Computed values

reaction Ni(acac)2* + H* → Ni(acac)* + Hacac* on Al/Ni-terminated NiAl(110) precovered with 11.0 H per nm², 1.64 nm² cell, Hacac: acetylacetone (enol), acac: acetylacetonate; harmonic transition-state theory on r²SCAN+rVV10//rev-vdW-DF2 (remark: the same calculation in rev-vdW-DF2 missed its lab check on clean surfaces' barriers; a lower path, on which other bonds change too, may exist; only an estimate, as no saddle converged; may be too fast, as any rise to the separated fragments isn't counted); log10 of the forward rate constant in site⁻¹ s⁻¹ at 200 °C and unit coverages: 1.8; log10 of the forward rate constant in site⁻¹ s⁻¹ at 300 °C and unit coverages: 4.0; log10 of the forward rate constant in site⁻¹ s⁻¹ at 400 °C and unit coverages: 5.5
decomposition of surface-bound Ru(cyclo-CH2CHCHCHCHCH) to adsorbed Ru and adsorbed cyclo-CH2CHCHCHCHCH on ruthenium (10-11); harmonic transition-state theory on RPBE//rev-vdW-DF2 (remark: an adsorbate's ring lies on the surface, and has nearly left its metal; the barrier may be too low, as DFT didn't follow the whole path); log10(k1/s⁻¹), forward step, T = 200 °C: 4.9; log10(k1/s⁻¹), forward step, T = 300 °C: 6.4; log10(k1/s⁻¹), forward step, T = 400 °C: 7.3
loss of one H atom from adsorbed Mo(CH2CHCHCH2)3 to the Mo(110) surface, leaving Mo(CH2CHCHCH2)2(CH2CHCHCH)* and H*, at a NH precoverage of 9.1 per nm², 1.75 nm² cell; harmonic transition-state theory on rev-vdW-DF2 (remark: this method missed its lab check on clean surfaces' barriers; an adsorbed state may be short-lived; the layer has a lower arrangement that the search missed; the barrier may be too low, as DFT didn't follow the whole path; may be too fast, as any rise to the separated fragments isn't counted); log10(k1/s⁻¹), forward step, T = 200 °C: 4.0; log10(k1/s⁻¹), forward step, T = 300 °C: 5.6; log10(k1/s⁻¹), forward step, T = 400 °C: 6.7
reaction Rh(C2H4)2(Cp)* → Rh(C2H4)2* + (Cp)* on Rh(211) precovered with 7.9 NH per nm², 1.78 nm² cell; harmonic transition-state theory on r²SCAN+rVV10//rev-vdW-DF2 (remark: the same calculation in rev-vdW-DF2 missed its lab check on clean surfaces' barriers; the slab's lower magnetic state isn't used; may be too fast, as any rise to the separated fragments isn't counted); log10(k1/s⁻¹), forward step, T = 200 °C: 5.0; log10(k1/s⁻¹), forward step, T = 300 °C: 6.0; log10(k1/s⁻¹), forward step, T = 400 °C: 6.7
the reaction Ir(C2H4)2(acac)* → Ir(CH3C(O)CC(CH3)O)(C2H4)2* + H* on Ir(111) precovered with 7.4 O per nm², 1.61 nm² cell, acac: acetylacetonate; harmonic transition-state theory on RPBE//rev-vdW-DF2 (remark: may be too fast, as any rise to the separated fragments isn't counted; the reactant is unbound in this method, so this means little); log10(k1/s⁻¹), forward step, T = 200 °C: 0.9; log10(k1/s⁻¹), forward step, T = 300 °C: 3.2; log10(k1/s⁻¹), forward step, T = 400 °C: 4.9
reaction Al(iPr-amd)(C2H5)2* → Al(C2H5)2* + iPr-amd* on Al/Cu-terminated θ-CuAl2(101), iPr-amd: N,N'-diisopropylacetamidinate; harmonic transition-state theory on r²SCAN+rVV10//rev-vdW-DF2 (remark: the same calculation in rev-vdW-DF2 missed its lab check on barriers); log10(k1/s⁻¹), forward step, T = 200 °C: 12.4; log10(k1/s⁻¹), forward step, T = 300 °C: 12.6; log10(k1/s⁻¹), forward step, T = 400 °C: 12.7; log10(k_rev/s⁻¹) at 300 °C, per site at unit coverages: 8.6; log10 of the reactive sticking probability at 300 °C: 0.0
the reaction TiF4* → TiF3* + F* on Al-terminated γ-TiAl(110) precovered with 8.8 CH3 per nm², 1.37 nm² cell; harmonic transition-state theory on r²SCAN+rVV10//rev-vdW-DF2 (remark: the same calculation in rev-vdW-DF2 missed its lab check on clean surfaces' barriers; the surface itself rearranges; the layer rearranges into a higher form than its reference, and a lower one may exist; the layer has a lower arrangement that the search missed; the barrier may be too high, as the path starts above the reactants' lowest state; the search may have missed a lower arrangement of the layer; may include a further rebuilding of the surface; the layer is metastable; the slab's lower magnetic state isn't used; may be too fast, as any rise to the separated fragments isn't counted); log10(k1/s⁻¹), forward step, T = 200 °C: -1.2; log10(k1/s⁻¹), forward step, T = 300 °C: 1.3; log10(k1/s⁻¹), forward step, T = 400 °C: 3.0
reaction Ru(acac)2(CO)2* → Ru(acac)2(CO)* + CO* on Al-terminated RuAl(100) precovered with 22.3 Ru per nm², 1.61 nm² cell, acac: acetylacetonate; harmonic transition-state theory on r²SCAN+rVV10//rev-vdW-DF2 (remark: the same calculation in rev-vdW-DF2 missed its lab check on clean surfaces' barriers; may include the slab's own magnetism; the program warned about an electronic state; the search may have missed a lower arrangement of the layer; may be too fast, as any rise to the separated fragments isn't counted); log10(k1/s⁻¹), forward step, T = 200 °C: 1.7; log10(k1/s⁻¹), forward step, T = 300 °C: 3.8; log10(k1/s⁻¹), forward step, T = 400 °C: 5.3; log10 of the reactive sticking probability at 300 °C: 0.0
AlHBr2* → AlBr2* + H* on the Al-terminated D0₂₃ ZrAl3(110) surface; harmonic transition-state theory on rev-vdW-DF2 (remark: this method missed its lab check on barriers); log10(k1/s⁻¹), forward step, T = 200 °C: 10.5; log10(k1/s⁻¹), forward step, T = 300 °C: 11.0; log10(k1/s⁻¹), forward step, T = 400 °C: 11.4; log10(k_rev/s⁻¹) at 300 °C, per site at unit coverages: 11.8; log10 of the reactive sticking probability at 300 °C: 0.0
the reaction Ni(CH2CHCH2)(Cp)* → Ni(CH2CHCH)(Cp)* + H* on Ni/Si-terminated NiSi(111) precovered with 2.6 N(CH3)2 per nm², 1.16 nm² cell; harmonic transition-state theory on rev-vdW-DF2 (remark: this method missed its lab check on clean surfaces' barriers; the layer rearranges into a higher form than its reference, and a lower one may exist; the barrier may be too low, as DFT didn't follow the whole path; may be too fast, as any rise to the separated fragments isn't counted); log10(k1/s⁻¹), forward step, T = 200 °C: 1.7; log10(k1/s⁻¹), forward step, T = 300 °C: 3.7; log10(k1/s⁻¹), forward step, T = 400 °C: 5.1
the reaction ScCl3* + SiCl3* → ScCl2* + SiCl4* on Sc/Si-terminated ScSi(010) (axes c < a < b); harmonic transition-state theory on rev-vdW-DF2 (remark: this method missed its lab check on barriers; only an estimate, as no saddle converged; a reactant or product has no intact minimum; further bonds break past the saddle); log10 of the forward rate constant in site⁻¹ s⁻¹ at 200 °C and unit coverages: -29.7; log10 of the forward rate constant in site⁻¹ s⁻¹ at 300 °C and unit coverages: -21.9; log10 of the forward rate constant in site⁻¹ s⁻¹ at 400 °C and unit coverages: -16.5
on Pt(111), the step BHOC(CH3)(CHC(CH3)(O))(a) → acac(a) + BH(a), acac: acetylacetonate; harmonic transition-state theory on RPBE//rev-vdW-DF2; log10(k1/s⁻¹), forward step, T = 200 °C: 2.4; log10(k1/s⁻¹), forward step, T = 300 °C: 4.3; log10(k1/s⁻¹), forward step, T = 400 °C: 5.6; log10(k_rev/s⁻¹) at 300 °C, per site at unit coverages: 7.1
reaction SiH3N(CH3)2* → N(CH3)2* + SiH3* on Si-terminated NiSi2(111) precovered with 3.5 N(CH3)2 per nm², 1.15 nm² cell; harmonic transition-state theory on optB88-vdW//rev-vdW-DF2 (remark: the same calculation in rev-vdW-DF2 missed its lab check on clean surfaces' barriers; the layer rearranges into a higher form than its reference, and a lower one may exist; may be too fast, as any rise to the separated fragments isn't counted); log10(k1/s⁻¹), forward step, T = 200 °C: -7.0; log10(k1/s⁻¹), forward step, T = 300 °C: -4.2; log10(k1/s⁻¹), forward step, T = 400 °C: -2.1; log10(sr) at 300 °C, with sr the reactive sticking coefficient without blocking by the layer: -15.0
reaction HfCpCl* → HfCl* + (Cp)* on Si-terminated HfSi(210) (axes b < c < a); harmonic transition-state theory on rev-vdW-DF2 (remark: this method missed its lab check on barriers; a much lower path may exist); log10(k1/s⁻¹), forward step, T = 200 °C: -8.0; log10(k1/s⁻¹), forward step, T = 300 °C: -4.2; log10(k1/s⁻¹), forward step, T = 400 °C: -1.5; log10(k_rev/s⁻¹) at 300 °C, per site at unit coverages: 8.6